one Sr atom on free-standing graphene with a six-atom hole (one ring) whose 6 rim atoms are replaced by O, where it lands by r2SCAN+rVV10 (remark: this method missed its lab check) => vertical distance from the sheet midplane 0.01 angstrom
gaseous Sn(tBu)(NMe2)3⁺, doublet, cation of: (tert-butyl)tris(dimethylamido)tin by ωB97X-D3(BJ) => max. bond angle N-Sn-N 112 degrees